Computed values

formula	symmetry	system	theory	result
C3 Hf2 Mo2	C2/m, No. 12	-	r2SCAN meta-GGA	average interband ε$_{2}$ from 800 to 2500 nm 23.0; volume-normalized absorption cross-section of a small spherical particle in water, averaged over λ = 700–1350 nm 5.7 μm² per μm³; volume-normalized absorption cross-section of a small spherical particle in water, averaged over λ = 400–700 nm 12.4 μm² per μm³
Ga2 Ge2 Li1	I$\bar{4}$2d, No. 122	-	r2SCAN meta-GGA	formation energy -0.2 eV per atom
B2 O9 Sb4	P2$_{1}$, No. 4	-	HSE06, of the electrons alone, at long wavelengths	index of refraction 1.618; birefringence Δn 0.282
Y2ZnAs4	P-4m2	(113) surface	DFT (PBEsol)	surface energy σ 0.9 J m⁻²
Na7CN2	P-3m1	-	r2SCAN meta-GGA	mass per unit volume 1.20 g/cm3; cohesive energy per atom 2.71 eV per atom; total density of states (TDOS) at E$_{F}$ 0.258 per eV per atom
Ag1 As1 O6 Te1	P$\bar{3}$1c, No. 163	-	r2SCAN meta-GGA	lattice contribution to the thermal conductivity along a at 300 K (Boltzmann transport, r2SCAN functional) 5.81 W/mK; κ$_{ph}$(300 K) parallel to b from the Peierls–Boltzmann equation at the r²SCAN level 5.81 W/mK; κ$_{ph}$ ∥ c (300 K, BTE, r2SCAN) 0.99 W/mK; phonon mean free path at 50% cumulative lattice thermal conductivity at 300 K (BTE, r2SCAN) 8.1 nm; direction-averaged phonon thermal conductivity of the isotopically pure crystal at 300 K from the Boltzmann transport equation with r2SCAN 4.25 W/mK; four-phonon contribution to the total scattering rate of heat-carrying phonons at 300 K (BTE, r2SCAN) 14.9 %
CdInSeI	R3m	-	r2SCAN+rVV10	mass per unit volume 5.33 g/cm3; cohesive energy per atom 2.52 eV per atom
Co1 Mn1 Ni1 Si1	F$\bar{4}$3m, No. 216	double counting: fixed, bands: r2scan, kelvin: 600	r2SCAN+DMFT at 600 K with a fixed double counting, paramagnetic, with an assumed rate for phonons	DMFT-calculated specific electrical resistance at 600 K 137 uOhm cm; thermopower at 600 K from DMFT -10 μV/K
Ge1 Mg1 N2	I$\bar{4}$2d, No. 122	temperature: 300	Boltzmann equation in the hybrid HSE06	mean phonon thermal conductivity at 300 K from Boltzmann transport with the HSE06 hybrid functional 68.85 W/mK; smallest principal value of the lattice thermal conductivity tensor at 300 K (HSE06) 67.0 W/mK; κ$_{L}$,max/κ$_{L}$,min at 300 K (HSE06, BTE) 1.08; mode-averaged relative phonon linewidth ⟨Γ/ω⟩ (HSE06 + BTE, 300 K) 0.36 %; wave-like tunneling fraction of κ$_{L}$ at 300 K from the Boltzmann transport equation with HSE06 0.57 %
Be2 S5 Zn3	Cm, No. 8	-	HSE06 hybrid DFT	volume 18 Å³ per atom
Cd3 Cl1 I5	P31m, No. 157	-	rev-vdW-DF2	formation energy -0.7 eV per atom
Mn3TaO8	Immm	-	HSE06 hybrid DFT	computed E$_{g}$ 1.4 eV
Ge3Te2Se	Pnma	-	r2SCAN+rVV10	formation energy -0.1 eV per atom
Sc2Al4C3O3	P-6m2	-	r2SCAN+rVV10	formation energy -1.8 eV per atom
O1 Zr2	Pnnm, No. 58	spin-orbit: if heavy	r2SCAN meta-GGA	lowest principal value of ρ$_{e}$-ph at 300 K from r2SCAN with any correction for spin-orbit interaction 26.66 uOhm cm; resistivity along the most resistive direction divided by that along the least resistive (r²SCAN, any spin-orbit correction included) 1.80; ρ$_{ph}$(77 K) from Ziman's resistivity formula 3.99 uOhm cm; (1/ρ)(dρ/dT) of the phonon-limited resistivity at 300 K in r2SCAN with any SOC correction 0.391 % per K; Drude relaxation time at 300 K (r2SCAN, with any spin-orbit correction) 14.0 fs; Drude plasma frequency from r2SCAN, SOC-corrected where applicable 3.16 eV
Be2 S1 Se1	P$\bar{4}$m2, No. 115	temperature: 300, mass of: Be, mass: 3.0	Boltzmann equation in r2SCAN+rVV10, with Be's mass set to 3	off-diagonal share of the phonon thermal conductivity at 300 K from r2SCAN Boltzmann transport with one atomic species assigned a different mass 0.06 %; relative weight of four-phonon processes in the scattering of heat-conducting phonons at 300 K after changing the mass of one atomic species (r2SCAN Boltzmann transport) 2.8 %; mean free path Λ$_{50}$ at which the normalized cumulative κ$_{lat}$ reaches 0.5 (r²SCAN BTE, one element's mass modified, T = 300 K) 454.8 nm; a-axis lattice thermal conductivity κ$_{lat}$ at 300 K with mass substitution on one element (r2SCAN, phonon BTE) 129.83 W/mK; phonon thermal conductivity along the b axis at T = 300 K from r²SCAN Boltzmann transport calculations with the mass of one atomic species modified 129.83 W/mK; lattice thermal conductivity along the c axis at 300 K (BTE, r2SCAN, one element's mass modified) 90.29 W/mK